Simulation summary

## HfSn2SSe5 in Cm, sheet, 2 layers
rev-vdW-DF2 results
remark: doubtful
CBM depth below vacuum: 5.84 eV

## NbC in P63/mmc
PBEsol results
E$_{f}$: -0.55 eV/atom
measured: NbC (fcc, Fm-3m): formation enthalpy = -139.8 kJ/mol (298 K)

## trigonal ordered SnS$_{1.5}$Te$_{0.5}$ in P3m1, phosphorus substitutional on tellurium, site fraction 1/4
PBE+D3(BJ) results
lattice constant a: 3.703 Å
unit-cell parameter c: 12.23 Å
average distance from the dopant site to its 3 nearest neighbors: 2.566 Å
relative change in volume per atom: -1.326 %

## rock-salt PbSe in Fm$\bar{3}$m, neutral missing selenium atom, supercell size: 32 atoms, chemical potential limit: Pb-rich
PET-OMat-S (machine-learned potential) results
formation energy E$_{f}$: 1.10 eV

## Ge
PBEsol0 results
theoretical E$_{g}$: 1.22 eV

## CuPt-ordered In$_{0.5}$Ga$_{0.5}$Sb
PBE results
lattice constant a: 4.534 Å
unit-cell parameter c: 22.25 Å

## monoclinic Mo$_{3}$TiTe$_{8}$ in Pm, nanosheet, 2-layer-thick film
LDA results
average DOS within approximately ±0.2 eV of the Fermi level: 0.414 states/eV per atom

## Cu3In2GaS3Se3 in P31m
PET-MAD-S 1.6 (machine-learned potential) results
compression modulus: 64 GPa